Computed values

crystal & case & functional & remark & result \\
\hline
InAs (F-43m) at a substitutional Sc doping level of 5.6×10²⁰ cm⁻³ (In-site dopant fraction x = 3.12%) & periodic array of neutral dopants, at the undoped r2SCAN+rVV10 lattice, no spin-orbit coupling & TASK on r2SCAN geometries & not checked against measurements & E_V(doped) − E_V(undoped) with the host cores aligned -0.073 eV; unfolded spectral weight of the valence band maximum 95 %; VBM weight on Sc 2.6 %; host-core-aligned shift of the conduction band minimum (CBM) with doping 0.104 eV; Bloch spectral weight of the CB edge 95 %; fraction of the conduction band edge state on scandium 0.4 % \\
AbbA BccB stacking of GaSe-type Ga₂SSe (S-Ga-Ga-Se from the bottom) on GaSe-type Ga₂SSe (Se-Ga-Ga-S from the bottom) & sites lettered from the bottom, anions in capitals & rev-vdW-DF2 & not checked against measurements; sensitive to the choice of valence shells & perpendicular distance between facing atomic planes of neighbouring layers 3.092 Å \\
the gas-phase protolysis W(OH)2Cl4 + H2O → W(OH)3Cl3 + HCl & - & r2SCAN-D4//ωB97X-D3(BJ) & the same calculation in ωB97M-V missed its lab check on activation energies & singlet TS enthalpy relative to isolated reactants (T = 298 K) 54.1 kJ mol⁻¹ \\
the reaction RuCp2* → Ru(cyclo[CCHCHCHCH])(Cp)* + H* on Ru(0001) precovered with 7.5 NH per nm² & 1.59 nm² cell & harmonic transition-state theory on optB88-vdW//rev-vdW-DF2 & the same calculation in rev-vdW-DF2 missed its lab check on clean surfaces' barriers; the layer has a lower arrangement that the search missed; any barrier to entering the layer is left out; may be too fast, as any rise to the separated fragments isn't counted & base-10 logarithm of the reaction probability per incident gas molecule at 300 °C, if not blocked by the layer -0.4 \\